crystal  space group  theory  result
CeIr2GaSi  P4/nmm  GGA-PBE  crystallographic density Dx 11.61 g/cm³; E_coh 6.17 eV/atom; total DOS at the Fermi energy 1.26 per eV per atom
S2Br2  I-4, No. 82  r2SCAN+D4  crystallographic density Dx 2.67 g/cm³; energy above the convex hull of competing phases 45 meV atom⁻¹
Cd3SnAs2Te2  Pmc21  r2SCAN+rVV10  crystallographic density Dx 5.66 g/cm³; energy above the convex hull of competing phases 62 meV atom⁻¹; E_coh 2.61 eV/atom
Na3TiCl6  P21/c  r2SCAN+U  crystallographic density Dx 2.38 g/cm³; energy above the convex hull of competing phases 1 meV atom⁻¹